TiTaRu2 in Pmma by GGA-PBE -> average DOS within approximately ±0.2 eV of the Fermi level 0.685 states/eV per atom